Computed values

crystal  space group  system  theory  remark  result
orthorhombic MoPd5  Cmmm  V_{Pd}^{0} center (site 2 of 3), supercell size: 36 atoms, chemical potential limit: Mo-rich  BLYP  doubtful: it includes the strain energy of another functional's geometry  energy of formation 0.60 eV
monoclinic ordered HfS0.2Se1.8  Cm  -  OFR2  -  calculated smallest direct gap 0.814 eV
monoclinic PdGeS3  C2/m  Bi_{Ge} center, substitution level 1/6  r2SCAN meta-GGA  -  M_tot per cell 1 Bohr magnetons; highest spin moment of any atom 0.256 Bohr magnetons
tetragonal ordered Cd0.5Zn0.5Si0.5Ge0.5As2  I-4  -  PET-MAD-S 1.6+D3(BJ) (machine-learned potential)  -  formation energy -0.19 eV/atom
Ni5GeAs2  -  slab model of the (001) surface, slab thickness of about 11 Å, surface indexed in the ordered cell  DFT-LDA  -  density of states within about 0.2 eV of the Fermi energy 0.607 states/eV per atom
monoclinic CsClF2  C2/m  (1 0 0)-oriented surface, thickness t = 12.5 Å  r2SCAN meta-GGA  -  ionisation energy 7.24 eV
Sc2S  P63/mmc  -  r2SCAN meta-GGA  -  atomic volume 21.0 Å^3/atom
Ta7Cr6  -  (10-11) film, about 8 Å thick, with W for the outermost Cr  MS1  -  density of states within about 0.2 eV of the Fermi energy 1.059 states/eV per atom
cubic ordered Ta0.25Nb0.75C  Pm-3m  -  GGA-PBEsol  -  ρ 9.610 g/cm3; mean nearest-neighbour distance 2.222 Å; a 4.443 Å; average bond length from Nb to its 6 closest atoms 2.222 Å; average bond length from Ta to its 6 closest atoms 2.222 Å
CdHg2Se2Te  Cmc21  -  sX-LDA  -  calculated bandgap 0.30 eV
monoclinic UCu2P2O10  C2/m  V_{O}^{0} center (site 1 of 4), supercell size: 30 atoms  HSE06 hybrid DFT  doubtful  calculated widest gap in the density of states around EF 1.002 eV
tetragonal RhIn2  I4/mcm  (1 0 1)-oriented surface, thickness t = 4.3 Å  GGA-PBEsol  doubtful: the cells may differ in a second way, such as a distortion that only some of them made, so their differences needn't come from the stated change  density of states within about 0.2 eV of the Fermi energy 0.513 states/eV per atom
triclinic Mg3Cd3S2Te4  P1  Te_{Cd}^{0} center (site 1 of 3), supercell size: 36 atoms  r2SCAN meta-GGA  -  calculated widest gap in the density of states around EF 1.273 eV; calculated occupied-unoccupied gap 1.273 eV
Sc8As3PSb4  I4/mmm  -  GGA-PBEsol  -  atomic volume 22.0 Å^3/atom
tetragonal Ba4AgZn  P4/mmm  -  vdW-DF2  -  density of states within about 0.4 eV of the Fermi energy 1.082 states/eV per atom
tetragonal Hf4CoP  P4/mcc  (1 0 1)-oriented surface, thickness t = 8.1 Å  MACE-MPA-0 (machine-learned potential)  -  specific surface energy 1.76 J/m^2
monoclinic ordered Al0.125In0.125Ga0.75Te0.75Se0.25  Cm  -  OFR2  -  orientationally averaged effective hole mass (harmonic average) 0.214 m₀
YCo4Sn2Ge4  I-42m  -  HSE06 hybrid DFT  doubtful: it includes the strain energy of another functional's geometry  formation energy -0.15 eV/atom
tetragonal Na2CdGeO4  I-4  Ge_{Cd}^{0} center, supercell size: 40 atoms  DD-RSH-CAM  -  calculated widest gap in the density of states around EF 4.183 eV; calculated occupied-unoccupied gap 4.183 eV
tetragonal U2BiN2  I4/mmm  -  PBEsol+SOC  -  density of states within about 0.2 eV of the Fermi energy 1.472 states/eV per atom; highest spin moment of any atom 1.230 Bohr magnetons; magnitude of the largest atomic orbital magnetic moment 1.447 Bohr magnetons
Ga2PbBr6  R3  neutral Pb-on-Ga antisite (site 1 of 2), 36-atom cell, from the pure elements  DFT-LDA  doubtful: it includes the strain energy of another functional's geometry  energy of formation 0.74 eV
Zr3AlC2 MAX phase  P6_3/mmc  Cd_{Zr} center (6-fold site), substitution level 1/18  DFT-LDA  -  density of states within about 0.4 eV of the Fermi energy 0.344 states/eV per atom
cubic YGa3  Pm-3m  Ga_{Y}^{0} center, supercell size: 32 atoms  r2SCAN meta-GGA  doubtful  density of states within about 0.4 eV of the Fermi energy 0.354 states/eV per atom
β-CsBiS2  -  (0 0 1)-oriented surface, thickness t = 10.8 Å  GGA-PBEsol  -  electron affinity 2.61 eV